derived from the RPA on the spins' coupling (on r2SCAN+U's orbitals) run on MoF3 in R-3c finished: RPA energy of the ferromagnetic state relative to the most stable antiparallel order = 28 meV per magnetic atom
derived from the RPA on the spins' coupling (on r2SCAN+U's orbitals) run on Fe₃H₉S₂O₁₅ in P1 finished: RPA energy of the ferromagnetic state relative to the most stable antiparallel order = 64 meV per magnetic atom
derived from the RPA on the spins' coupling (on r2SCAN+U's orbitals) run on Bi₄MnFe₃O₁₂ in P1 finished: RPA energy of the ferromagnetic state relative to the most stable antiparallel order = 140 meV per magnetic atom
derived from the RPA on the spins' coupling (on r2SCAN+U's orbitals) run on WO(PO₄) in C2/c finished: RPA energy of the ferromagnetic state relative to the most stable antiparallel order = 11 meV per magnetic atom